Q: What does r2SCAN meta-GGA give for CoPd₂K₂S₄ (space group Fmmm) (↑↓↑↓ spin stacking of (010) planes) (remark: doubtful: it includes the strain energy of another functional's geometry)?
A: The energy relative to the ferromagnetic start is -5.65 meV per Co atom.

Q: What does LDA+U give for Cs2LiCoF6 (space group P-3m1)?
A: The magnetic moment is 0.4 μB/atom.